Simulation summary

When a sheet of α-SnSe [Pnma] (1 layer) is calculated with PET-OMAD-S (machine-learned potential) (remark: doubtful: it includes the strain energy of another functional's geometry), the formation energy from the elements is -0.35 eV/atom.